With HSE06, we obtain for monoclinic Mg6STe3Se2 (space group No. 12) a formation enthalpy of -1.2 eV/atom.
With LDA, we obtain for cubic Hf3ZrCo4Ni4Zn4 (space group No. 215) (remark: doubtful: it includes the strain energy of another functional's geometry) a formation enthalpy of -0.4 eV/atom.
Calculations on rhombohedral ordered InP0.25As0.75 (space group No. 166) with r2SCAN+D3(BJ) yield a formation enthalpy of -0.2 eV/atom.
With r2SCAN+D3(BJ), we obtain for trigonal GaAlSeS (space group No. 164) a formation enthalpy of -0.8 eV/atom.
With PET-OMat-S (machine-learned potential), we obtain for orthorhombic BaPd5Au7 (space group No. 44) a formation enthalpy of -0.3 eV/atom.
Calculations on monoclinic Mo2WVSe5Te3 (space group No. 6) with rev-vdW-DF2 yield a formation enthalpy of -0.5 eV/atom.
Calculations on triclinic Cu3AgSi2S2Se4 (space group No. 1) with r2SCAN yield a formation enthalpy of -0.4 eV/atom.
Calculations on tetragonal Ag6Al (space group No. 139) with PET-MAD-S 1.6 (machine-learned potential) yield a formation enthalpy of 0.0 eV/atom.
Calculations on Hf2Zn2Ga (space group Cmmm) with PET-OMat-S (machine-learned potential) yield a formation enthalpy of -0.3 eV/atom.
With PBEsol, we obtain for CdH2F4 (space group Fddd) a formation enthalpy of -1.9 eV/atom.
With r2SCAN+SOC, we obtain for orthorhombic Ti2PtSiGe (space group No. 26) a formation enthalpy of -0.8 eV/atom.
With LDA, we obtain for hexagonal ZrSe2 (space group No. 187) (remark: doubtful: it includes the strain energy of another functional's geometry) a formation enthalpy of -1.2 eV/atom.